[DFT (r2SCAN)] InGaZnO₄ in the amorphous phase, O atom (bonded to 2 In and 2 Zn; 2.07 Å from the defect) at interstitial H (charge -1; as a hydroxyl; nearest metals Ga at 2.4 Å, Ga at 2.6 Å, Zn at 2.9 Å, In at 2.9 Å and Zn at 3.0 Å) (remark: not checked against measurements; a learned potential made the glass; it may ionize in a larger cell; metals trap two of the electrons, and in HSE06 such forms are almost never as stable as charge +1; includes a lasting rearrangement of the glass; without the cell's charged background, about 0.2 eV higher per unit of positive charge; with the core hole its sign may differ): initial-state O 1s binding energy relative to the average for oxygen in the defect-free film = -0.24 eV, change in the atom's initial-state O 1s binding energy on introducing the defect = -0.32 eV